Formula; Symmetry; Functional; Total-energy difference E − E(ordered P2/c) [meV per atom]
Hf₂N₂O; #15; DFT (r2SCAN); -29.68